DFT results

Y2Pt4InGa (10-10) (P-3m1, trigonal), t_film = 11.5 Å by optB86b-vdW => work function φ 3.94 eV
Y5Ag (1 1 0) (P4/mmm, tetragonal), t_film = 5.0 Å by HSEsol => work function φ 2.75 eV
Pt2CuAl (1 0 0) (I4/mmm, tetragonal), t_film = 8.0 Å by optB88-vdW => work function φ 5.18 eV
CoAu2Zn5 (1 0 0) (I4/mmm, tetragonal), t_film = 7.9 Å by DFT (LDA) => work function φ 4.33 eV